Calculations on Mn migration by the vacancy mechanism in alpha-Ti [P63/mmc] (path: the lowest for long-range travel within one plane, on Ti's site, paired with a vacancy of Ti) with GGA-PBEsol (remark: a rival form or path lies close; this method missed its lab check) yield a migration barrier at a hydrostatic volumetric strain of -1.5% of 0.555 eV, a migration barrier at a hydrostatic volumetric strain of +1.5% of 0.588 eV, an Em at -2% biaxial (001) in-plane strain of 0.579 eV, a diffusion barrier for the most favourable orientation under uniaxial [100] loading, strain -1% of 0.551 eV and a diffusion barrier for the most favourable orientation under uniaxial [100] loading, strain +1% of 0.570 eV.

Calculations on an O atom (bonded to 1 Ga and 3 Zn; 3.28 Å from the defect) at an O vacancy holding one H (charge +1; as H on metal; the missing O was bonded to 1 Ga and 2 Zn; nearest metals Zn at 1.7 Å, Zn at 2.0 Å, Ga at 2.9 Å, Ga at 3.0 Å and Ga at 3.4 Å) in amorphous ternary oxide containing gallium and zinc in a mole ratio of 1 to 1 with r²SCAN (remark: such values missed their lab check; a learned potential made the glass) yield a ¹⁷O quadrupole coupling constant (C_Q) of -3.26 MHz and an asymmetry parameter η of the electric field gradient tensor of 0.42.

Calculations on GaAlAs₂ in the P-4m2 structure with 3.12% substitution of As by Te (6.8×10²⁰ cm⁻³) (long-range-ordered alloy, regularly spaced neutral dopants, constrained to the pristine r2SCAN cell, no SO coupling) with HSE06 on r²SCAN geometries (remark: this method missed its lab check) yield a calculated Eg(charged) − Eg(neutral) for the undoped host with as many extra electrons in jellium of -0.018 eV.

With ωB97X-D3(BJ), we obtain for the gas-phase ligand exchange Ni(tmeda)Cl2 + AlI3 → Ni(tmeda)ClI + AlClI2 (tmeda: tetramethylethylenediamine) an entropy of reaction at 298 K and 1 bar of 11.8 J/(mol K) and a ΔZPE_rxn of 0.7 kJ mol⁻¹.